DFT results

PET-MAD-S 1.6+D3(BJ) (machine-learned potential) predicts that H4GaNF4 in I4/mcm has a ΔHf of -1.75 eV/atom.
revPBE predicts that Pt2PdNiSi4 in Pm has a ΔHf of -0.56 eV/atom.
DFT-PBE gives NaMgSb in P4/nmm a ΔHf of -0.50 eV/atom.
PBE+rVV10L gives Ta4C3Si in P6_3/mmc (remark: doubtful: it includes the strain energy of another functional's geometry) a ΔHf of -0.61 eV/atom.
Experiment gives ZrC (Fm-3m) a formation enthalpy of -47.8 kcal/mol. DFT-r2SCAN predicts that rock-salt ZrC in Fm-3m has a ΔHf of -1.07 eV/atom.
DFT-PBE gives BaSnTi2O6 in Amm2 a ΔHf of -2.67 eV/atom.
PET-MAD-S 1.6 (machine-learned potential) predicts that SnHf2CGe2 in P3m1 (remark: doubtful: it includes the strain energy of another functional's geometry) has a ΔHf of 0.27 eV/atom.
DFT-PBE gives Sc4PO4Cl in C2/m a ΔHf of -2.83 eV/atom.